Computed values

- AlH(CH3)2* dissociation into Al(CH3)2* and H* on Al-terminated RuAl(100) with 5.6 preadsorbed Cl atoms per nm², 1.07 nm² surface supercell: r2SCAN+rVV10//rev-vdW-DF2 (remark: this method puts whole depositions too far uphill; the search may have missed a lower arrangement of the layer) reaction energy with each species adsorbed separately -0.16 eV
- Co (Fm-3m), aluminum as a solute on the (111) face, (332) vicinal, no reconstruction, step B (close-packed, triangular microfacet), 11.3 Å terraces, 1 Al/7.3 Å of step: RPBE on rescaled PBEsol geometries (remark: the same calculation in r2SCAN+rVV10 missed its lab check; the binding is too near zero to tell its sign) terrace-to-step segregation energy (lowest-energy site on each, positive for enrichment at steps) 0.05 eV, change in step energy per unit length on moving Al from the terrace to the step -7 meV/Å, log10 enrichment factor of the preferred step site over the preferred terrace site from dilute-limit Boltzmann statistics at 25 °C 0.9, log10 enrichment factor of the preferred step site over the preferred terrace site from dilute-limit Boltzmann statistics at 200 °C 0.5, log10 enrichment factor of the preferred step site over the preferred terrace site from dilute-limit Boltzmann statistics at 400 °C 0.4
- amorphous Al2O3 capacitor with TaN(001) electrodes and 4.8 excess O atoms per nm², Al atom (bonded to 5 O at 1.93 to 2.13 Å and 1 C at 1.94 Å; bonded to the added C; 4.0 Å into the amorphous Al2O3 from the electrode's outer plane) at C on O's site (2.1 Å into the amorphous Al2O3 from the electrode's outer plane) in a stack: r²SCAN (remark: one small model of the interface; the stack has a lower, rebuilt form) aluminum net charge from Bader partitioning of the ground-state density 2.56 e, on-site electron population difference, core-hole state minus ground state, in bands within ~1 eV of EF 0.00
- adsorbed RhF6 on Rh(111) with preadsorbed CO at 7.9 per nm², 1.01 nm² surface supercell: r2SCAN+rVV10//rev-vdW-DF2 (remark: the same calculation in rev-vdW-DF2 missed its lab check on clean surfaces; the energy of spin polarization is rev-vdW-DF2's; the slab's lower magnetic state isn't used) adsorption energy E_ads (negative = bound) -3.81 eV, ΔE_ads relative to the clean surface (positive = weaker adsorption) 0.91 eV
- amorphous In-Ga-Zn oxide (In:Ga:Zn = 2:1:2), In atom (bonded to 4 O; 3.48 Å from the defect) at interstitial H (charge -1; as H on metal; nearest metals Zn at 1.6 Å, Ga at 2.9 Å, In at 3.0 Å, Zn at 3.0 Å and In at 3.5 Å): r²SCAN (remark: not checked against measurements; a learned potential made the glass; usually not the lowest form at this charge; without the cell's charged background, about 0.2 eV higher per unit of positive charge; with the core hole its sign may differ) In 1s BE shift (initial state only) vs. mean In BE of the defect-free film -0.28 eV, initial-state ΔBE(In 1s) vs. the same atom without the defect 0.05 eV
- Zn at the coincidence interface of Ir(111) with Ta-terminated WC-type TaN(0001), one solute atom per 1.02 nm², matched at 16:13 surface cells, rotated by 13.9°, TaN strained by 2.7% and 2.7%: GGA-PBEsol (remark: the same calculation in r2SCAN missed its lab check; an idealized interface, with no sites tried inside the TaN; the conductor would break within itself first) Rice-Wang embrittlement energy per solute atom, signed negative for embrittlers and positive for cohesion enhancers, solute ending up on the Ir fracture surface -0.62 eV
- the transition state of the gas-phase protolysis MoO2(NH2)Cl + NH3 → MoO2(NH2)2 + HCl, singlet path: ωB97X-D3(BJ) Mo-Cl distance (breaking bond) 3.25 Å, Mayer bond order of the breaking Mo–Cl bond 0.21, H-N distance (breaking bond) 1.38 Å, Mayer bond order of the breaking H–N bond 0.31, distance between the Mo and N atoms of the bond being made 2.05 Å, Mayer bond order of the incipient Mo···N bond 0.78
- amorphous indium gallium oxide with an atomic In:Ga ratio of 3:1, O atom (bonded to 4 In; 2.74 Å from the defect) at interstitial H (charge -1; as H on metal; nearest metals In at 1.8 Å, In at 2.1 Å, In at 2.8 Å, In at 2.9 Å and In at 3.5 Å): HSE06 on r2SCAN geometries (remark: such values missed their lab check; a learned potential made the glass; usually not the lowest form at this charge) NQCC C_Q for ¹⁷O 3.45 MHz
- hydroxyl-terminated hexagonal La2O3(0001) with a surface OH density of 10.0 nm⁻², surface O atom (bonded to 2 H and 2 La; donating 2 H bonds to O; 0.3 Å above the adsorbate-free surface's top heavy atom) beside reacted HCl (split into Cl (on La) and H (on O)), 0.83 nm⁻² coverage: r2SCAN ΔSCF on r2SCAN+rVV10 geometries (remark: its lab check passed, but had no case like this; one of several forms of this termination; the surface is metastable, as it has a lower form; other products may be lower; a little less sure, as it converged slowly) BE(O 1s) relative to E_vac of the surface prior to adsorption (single-line experimental calibration) 536.17 eV
- monoclinic HfO2 (P2_1/c), complex formed by interstitial lithium and substitutional lanthanum on the hafnium site, charge state +1, total spin 1/2, approximate point group C1: PBEsol on HSE06 geometries sum of Hf atomic spin populations -0.02 electrons, sum of La atomic spin populations 0.02 electrons, sum of Li atomic spin populations 0.00 electrons, sum of O atomic spin populations 1.01 electrons
- Nb4N3 (I4/mmm), titanium diffusion by exchange with a vacancy, substitutional on the Nb site, paired with a Nb vacancy, chemical potentials limited by the elemental phases or spontaneous vacancy formation, competing compounds neglected: PBEsol on r2SCAN geometries (remark: the same calculation in r2SCAN missed its lab check; diffusion in real samples may be far faster) Nb-rich activation energy for diffusion via equilibrium vacancies 5.81 eV, N-rich activation energy for diffusion via equilibrium vacancies 3.77 eV
- amorphous In-Ga-Zn oxide (In:Ga:Zn = 10:1:1), Ga atom (bonded to 4 O; 3.82 Å from the defect) at an O vacancy with one H 2.3 Å away (charge -1; as H on metal; the missing O was bonded to 3 In; the metals nearest to the vacant site are In at 1.5 Å, In at 1.9 Å, In at 2.3 Å, In at 3.1 Å and In at 3.5 Å): LAK on r2SCAN geometries (remark: such values missed their lab check; a learned potential made the glass; it may ionize in a larger cell; metals trap two of the electrons, and in HSE06 such forms are almost never as stable as charge +1) ⁷¹Ga quadrupole coupling constant (C_Q) 13.6 MHz
- the reactant complex of the gas-phase oxidative addition Ir(acac)(CO) + HBr → IrH(acac)Br(CO), singlet; acac: acetylacetonate: PW6B95-D3(BJ)//ωB97X-D3(BJ) (remark: not checked against measurements) 298 K enthalpy referenced to the isolated reactants -103.0 kJ/mol
- H-covered Ru(10-10) at a coverage of 17.4 H atoms/nm², starting from the clean surface, removal of one surface atom as Ru(g), surface unit cell of 0.92 nm²: rev-vdW-DF2//r2SCAN+rVV10 (remark: not checked against measurements; an upper bound; r2SCAN+rVV10's magnetism here may be an artefact) E_rem, lowest value among the sites found, any ligands sourced from the surface 8.26 eV
- amorphous In-Ga-Zn oxide (In:Ga:Zn = 2:1:3), O atom (bonded to 2 In and 1 Zn at 1.89 to 2.10 Å), defect-free, quenched sample 7: LAK on r2SCAN geometries (remark: such values missed their lab check; a learned potential made the glass) NQCC C_Q for ¹⁷O 4.04 MHz
- α-cristobalite SiO2(101) surface with 4.9 single silanol groups per nm², band of the S-H stretch of SH bonded to Hf (one mode per cell) at the reacting site after the step O-HfI3* + H2S → O-HfI2(SH)* + HI (earlier: HfI4 binds at O-H and loses I as HI), 1.6 nm² supercell: r2SCAN+rVV10 (remark: the product may have lower forms) mean length of the bonds involved in the stretch 1.344 Å, Cartesian IFC between the bonded atoms in the bond direction 24.7 eV/Å²
- In atom occupying an Ti site in amorphous TiB2, avg. over sites: RPBE on r2SCAN geometries (remark: not checked against measurements; a learned potential made the glass) substitutional defect formation energy (bulk In and bulk Ti reservoirs) 3.90 eV
- elementary step IrCl3* → IrCl2* + Cl* on C2H5-covered Ir(111) with 4.8 preadsorbed C2H5 per nm², 1.03 nm² surface supercell: r2SCAN+rVV10//rev-vdW-DF2 (remark: the same calculation in rev-vdW-DF2 missed its lab check on clean surfaces' barriers; the layer rearranges into a higher form than its reference, and a lower one may exist) forward activation barrier from the adsorbed reactant 0.42 eV, saddle-point energy with respect to the gaseous reactant -3.65 eV, TS energy shift, covered minus clean surface, gas-referenced 1.01 eV
- a free-standing (-111) film of 6 cation layers cut from monoclinic (P21/c) Hf0.5Zr0.5O2, Hf and Zr in alternate planes, with 2 H2O taken up on each face, doped with 2 N for O and 1 O vacancy per 44 Å² cell, dopants in the outermost cation layer at the face with the higher vacuum level before doping: r2SCAN on r2SCAN+rVV10 geometries (remark: the same calculation in r2SCAN+rVV10 missed its lab check) energy of segregation from the center of the slab (negative if exothermic) -2.035 eV per N
- gas-phase dissociation LaCl2(NHtBu) → LaCl(NHtBu) + Cl: r2SCAN-D4//ωB97X-D3(BJ) (remark: not checked against measurements) 0 K bond dissociation energy 5.28 eV
- amorphous gallium zinc oxide with an atomic Ga:Zn ratio of 2:1, Ga atom (bonded to 4 O; 3.41 Å from the defect) at an O vacancy holding two H (charge +2; as one H on metal and a hydroxyl; the missing O was bonded to 2 Ga and 2 Zn; nearest metals Ga at 1.9 Å, Zn at 1.9 Å, Ga at 2.4 Å, Zn at 2.5 Å and Zn at 3.3 Å): r²SCAN (remark: such values missed their lab check; a learned potential made the glass) ⁷¹Ga quadrupole coupling constant (C_Q) 14.7 MHz, ηQ 0.47
- C substituting for O, with F added, near the a-Al2O3/a-InGaZnO4 interface, at a depth of 1.2 Å in amorphous InGaZnO4 from interface 1: TASK (remark: one site in one model; a metastable level in HSE06; the glass itself may hold the carrier; the defect moves or rebonds away from this site; includes a wider rearrangement of the stack; its depth differs with its charge; the same calculation in HSE06 missed its lab check) trap energy ET − EV for the +1/0 transition, with respect to the a-InGaZnO4 valence band 1.69 eV
- a bilayer of H-WSeTe (Te-W-Se from the bottom) on H-WSeTe (Se-W-Te from the bottom) midway between AbA BaB and AbA CbC stacking, sites lettered from the bottom, anions in capitals: DFT-LDA (remark: not checked against measurements) energy relative to AbA BaB stacking 53.97 meV per unit cell, d_int (distance between the layers' facing atomic planes) 3.667 Å
- the reaction cyclo[CCCH2CCHCHCHCH]* → CH2CCHCHCHCHCC* on Al/Cu-terminated θ-CuAl2(101): rev-vdW-DF2 (remark: not checked against measurements) reaction energy with each species adsorbed separately 0.03 eV